Calculated properties

Compound	Symmetry	System	Theory	Workfunction [eV]
Sc$_{2}$As	P4/nmm, #129	(001) face, 22.3 Å thick film	HSE06	2.4
ScAuZnAl	-	thin (110)-oriented layer, thickness ≈ 9 Å, Li substituted for the outermost Zn	r²SCAN	3.3